{"compound": "ζ′-Au₅Sn", "system": "Re incorporated on the Sn sublattice, 1 out of 4", "method": "r2SCAN", "remark": "doubtful", "substitution energy [eV]": 2.9}
{"compound": "HP3-SiS₂", "system": "Cu incorporated on the Si sublattice, 1 out of 8", "method": "MACE-MPA-0 (machine-learned potential)", "substitution energy [eV]": 3.5}
{"compound": "Sc₆RuTe₂", "space_group": "P31m", "system": "P incorporated on the Te sublattice, 1 out of 6", "method": "PBEsol", "substitution energy [eV]": -0.3}
{"compound": "Sc₃InAl₂N₆", "space_group": "Pm", "system": "Zr incorporated on the Sc sublattice (site 2 of 3), 1 out of 6", "method": "r2SCAN", "substitution energy [eV]": 1.1}
{"compound": "CoPt₃Ni₂Si₆", "space_group": "P4mm", "system": "Fe incorporated on the Ni sublattice (site 1 of 2), 1 out of 8", "method": "AM05", "remark": "doubtful: it includes the strain energy of another functional's geometry", "substitution energy [eV]": 0.0}
{"compound": "In₆P₂AsSb₃", "space_group": "Pmm2", "system": "Pb incorporated on the In sublattice (site 6 of 6), 1 out of 12", "method": "PBEsol+D3(BJ)", "remark": "doubtful: it includes the strain energy of another functional's geometry", "substitution energy [eV]": 1.2}
{"compound": "Ti3SiN2", "space_group": "P63/mmc", "system": "Ge substituting for Si, 1 in 8", "method": "PET-OMAD-S (machine-learned potential)", "substitution energy [eV]": 0.2}
{"compound": "Mg₃Cd₂HgS₆", "space_group": "Cm", "system": "Cu incorporated on the Cd sublattice (site 2 of 2), 1 out of 6", "method": "r2SCAN", "substitution energy [eV]": 1.9}
{"compound": "InGaAl₂P₄", "space_group": "I-42m", "system": "Ge incorporated on the Al sublattice, 1 out of 16", "method": "MS0", "remark": "doubtful: it includes the strain energy of another functional's geometry", "substitution energy [eV]": 2.7}
{"compound": "Hf2Zr2N3", "space_group": "P-1", "system": "C substituting for N (next to 2 Hf and 4 Zr), 1 in 12", "method": "HSE06", "remark": "doubtful: it includes the strain energy of another functional's geometry", "substitution energy [eV]": 1.4}
{"compound": "stannite-type Cu₂HgSnTe₄", "system": "Mn incorporated on the Cu sublattice, 1 out of 8", "method": "r2SCAN", "substitution energy [eV]": -0.6}
{"compound": "Ta₅C₂N₃", "space_group": "Cm", "system": "Zr incorporated on the Ta sublattice (site 5 of 5), 1 out of 15", "method": "HSE06", "substitution energy [eV]": 0.4}
{"compound": "Sc₂TiN₃", "space_group": "I4/mmm", "system": "P incorporated on the N sublattice (next to 5 Sc and 1 Ti), 1 out of 15", "method": "LDA", "remark": "doubtful: it includes the strain energy of another functional's geometry", "substitution energy [eV]": 4.6}
{"compound": "CuGaSiSe₄", "space_group": "I-4", "system": "Cd incorporated on the Ga sublattice, 1 out of 5", "method": "PBEsol", "substitution energy [eV]": 0.9}
{"compound": "CsZn₄As₃", "space_group": "P4/mmm", "system": "Rb incorporated on the Cs sublattice, 1 out of 4", "method": "HSE06", "remark": "doubtful: it includes the strain energy of another functional's geometry", "substitution energy [eV]": 0.1}
{"compound": "In₅Al", "space_group": "Fmmm", "system": "Ge incorporated on the Al sublattice, 1 out of 4", "method": "PBEsol", "remark": "doubtful: the cells may differ in a second way, such as a distortion that only some of them made, so their differences needn't come from the stated change", "substitution energy [eV]": 0.1}